Computed values

RPBE run on Ge, neutral germanium interstitial (Ge_{i}), 32 atoms/cell (remark: doubtful: the moment doesn't fit the electron count, so bands are partly filled on this k-mesh) finished: total spin moment ms of the cell = 1.106 μ_B, largest atomic spin magnetic moment = 0.085 μ_B
HSE run on Ga3Al3PAs5 in P3m1, tin dopant on an arsenic site (SnAs) (site 5 of 5), doped with 6.67% tin (remark: doubtful) finished: total spin moment ms of the cell = 0.000 μ_B, largest atomic spin magnetic moment = 0.000 μ_B
GGA-PBEsol run on InGaN2 in P3m1, neutral vacancy on the indium sublattice (VIn) (site 2 of 2), 32 atoms/cell (remark: doubtful: the moment doesn't fit the electron count, so bands are partly filled on this k-mesh) finished: total spin moment ms of the cell = 2.245 μ_B, largest atomic spin magnetic moment = 0.445 μ_B
PBE+D3(BJ) run on Cs2Na2TeS in P4mm, Sb substituting for S, 1 in 4 finished: total spin moment ms of the cell = 0.999 μ_B, largest atomic spin magnetic moment = 0.265 μ_B